| crystal | space group | method | remark | mixing energy relative to Cd3SbBr3 and Cd3SbCl3 in the Pm structure [meV per atom] |
|---|---|---|---|---|
| Cd3SbBr2Cl | No. 6 | PBEsol+D3(BJ) | doubtful: it includes the strain energy of another functional's geometry | 3.803 |